DFT results

KCuO [F-43m] was studied in PW91, where its min. optical phonon freq. at Γ (imag. as negative) equals -105.6 cm⁻¹.